compound  system  functional  remark  C 1s binding energy shift vs. C bound to 3 H and N in gaseous TEMAH [eV]
α-cristobalite SiO2 (101) with silanol number αOH = 4.9 nm⁻² (single silanols)  C atom (in C9H23HfN2O; bonded to 3 H and N; 3.0 Å above the adsorbate-free surface's top heavy atom) of the adsorbed product of the step O-Hf(NEtMe)3* + iPrOH → O-Hf(NEtMe)2(OiPr)* + HNEtMe (earlier: Hf(NEtMe)4 binds at O-H and loses NEtMe as HNEtMe), areal coverage of 0.61 per square nanometer  HSE06 ΔSCF on r2SCAN+rVV10 geometries  not checked against measurements; the product may have lower forms  0.27